Q: What does r²SCAN give for Ba2 Na3 Se8 V2 (P2)?
A: The E_form is -1.37 eV/atom.

Q: What does r²SCAN give for Ca2 In1 O6 Ta1 (I4/m)?
A: The theoretical density is 6.17 g/cm³, the ΔE vs. competing phases is 67 meV/atom and the cohesive energy per atom is 6.07 eV/atom.

Q: What does r2SCAN linear response give for Ca1 Fe1 O2 (P-421m)?
A: The magnon bandwidth from linear-response theory is 94 meV, the θCW (linear response) is -578 K, the magnon velocity vm calculated by the linear-response method is 36.3 km s⁻¹ and the T_N^MFA (linear response) is 677 K.

Task: estimate the PBE result for La3 O10 Re2 (C2/m).
Answer: net magnetization 0.00 Bohr magnetons per atom

Q: What does r²SCAN give for Be1 P1 Ru1 (F-43m)?
A: The atomic volume is 13.1 A^3/atom.

Q: What does r²SCAN give for Ga1 In1 S2 (P2/m)?
A: The theoretical density is 4.21 g/cm³, the ΔE vs. competing phases is 56 meV/atom and the cohesive energy per atom is 3.47 eV/atom.

Task: estimate the r²SCAN result for O4 Se1 Sr1 (Cmcm).
Answer: theoretical density 4.03 g/cm³, ΔE vs. competing phases 15 meV/atom and cohesive energy per atom 4.46 eV/atom
In the lab, O4 Se1 Sr1 (monoclinic, P21/c) shows a density of 4.23 g/cm³.

Task: estimate the r2SCAN+rVV10 result for Co1 Ni1 Sb2 (P-3m1).
Answer: net magnetization 0.00 Bohr magnetons per atom

Q: What does r²SCAN give for Fe1 I4 Rb2 (P21)?
A: The theoretical density is 3.85 g/cm³ and the cohesive energy per atom is 2.75 eV/atom.

Task: estimate the PBE result for Ga1 Pt1 Zr1 (P-62c).
Answer: theoretical density 11.06 g/cm³, ΔE vs. competing phases -105 meV/atom, cohesive energy per atom 5.77 eV/atom and N(EF) 0.41 per eV per atom

Task: estimate the r²SCAN result for B1 Li1 Pt3 (P-62m).
Answer: net magnetization 0.00 Bohr magnetons per atom

Task: estimate the rev-vdW-DF2 result for F6 Ge1 H2 Si1 (R3m).
Answer: atomic volume 15.7 A^3/atom

Q: What does PBE give for NaNi2SbO6 (R3)?
A: The calculated smallest direct gap is 0.54 eV.

Q: What does r2SCAN+U fit to orders give for Ba1 Co2 O4 (Cmc21) (transition: Néel)?
A: The MFA antiferromagnetic transition temperature T_N by energy-mapping analysis is 1013 K, the Weiss constant from a fit to ordered spin states is -1092 K, the magnon bandwidth from energy mapping is 142 meV and the magnon velocity from energy mapping is 32.6 km s⁻¹.

Task: estimate the r²SCAN result for Ba1 Gd1 H6 Rb1 (Pmn21).
Answer: atomic volume 16.0 A^3/atom

Q: What does HSE06 give for Ga1 Li1 Pt1 Zr1 (F-43m)?
A: The calculated bandgap is 1.80 eV.

Task: estimate the r²SCAN result for KCo2Te2 (Cmmm).
Answer: E_form -0.37 eV/atom

Task: estimate the HSE06 result for O4 Re1 Si1 (Cmcm).
Answer: calculated bandgap 2.10 eV

Q: What does r2SCAN+rVV10 give for LaRuBe (P4/nmm)?
A: The theoretical density is 7.45 g/cm³, the ΔE vs. competing phases is 192 meV/atom, the cohesive energy per atom is 5.10 eV/atom and the N(EF) is 0.47 per eV per atom.

Q: What does r²SCAN give for Na5TlS4 (Pmn21)?
A: The theoretical density is 3.02 g/cm³, the ΔE vs. competing phases is 24 meV/atom and the cohesive energy per atom is 2.98 eV/atom.

Task: estimate the r²SCAN result for Ti4N (C2/m).
Answer: E_form -0.86 eV/atom

Task: estimate the r2SCAN+rVV10 result for Cs2PdSb2 (Cmcm).
Answer: theoretical density 5.32 g/cm³, ΔE vs. competing phases -42 meV/atom and cohesive energy per atom 2.94 eV/atom

Task: estimate the r2SCAN+U result for Ag1 Ca2 Fe1 O6 (P21/c).
Answer: net magnetization 0.00 Bohr magnetons per atom

Task: estimate the r²SCAN result for ScV2H7 (I41md).
Answer: E_form -0.29 eV/atom

Q: What does r²SCAN give for Hf1 In1 Ru2 (Fm-3m)?
A: The theoretical density is 12.45 g/cm³, the ΔE vs. competing phases is 42 meV/atom, the cohesive energy per atom is 5.85 eV/atom and the N(EF) is 0.95 per eV per atom.

Q: What does r²SCAN give for B2 Ir1 Re1 (P-6m2)?
A: The E_form is -0.26 eV/atom.

Task: estimate the r²SCAN result for Ba1 F5 Li3 (R3m).
Answer: rigidity modulus 26 GPa and modulus of elasticity 69 GPa

Task: estimate the PBEsol, harmonic result for Ag1 Ca2 Se4 Y1 (I4/mmm) (element: Ag).
Answer: lowest Γ-point optical phonon frequency (PBEsol, negative if imaginary) -31 1/cm, PBEsol maximum zone-center phonon frequency without the nonanalytic term 222 1/cm, lowest cell-doubling zone-boundary phonon frequency from PBEsol (imaginary frequencies given as negative) -54 1/cm, PBEsol frequency of the most unstable phonon mode (negative, or 0 if no mode is unstable) -54 1/cm and upper edge of the PBEsol phonon spectrum 252 1/cm

Task: estimate the r²SCAN result for F4 Ni1 Pd1 (P21/c).
Answer: E_form -1.82 eV/atom

Q: What does PBE give for C1 Ca1 O3 (P213)?
A: The E_form is -2.22 eV/atom.
When C1 Ca1 O3 (calcite, R-3c) is measured, the formation enthalpy is -1206.9 kJ/mol (298 K).

Task: estimate the r2SCAN+rVV10 result for Cs2 F6 Na1 Tl1 (Fm-3m).
Answer: atomic volume 17.7 A^3/atom

Q: What does r²SCAN give for Ag2 Ge1 K2 Se4 (C2/c)?
A: The net magnetization is 0.00 Bohr magnetons per atom.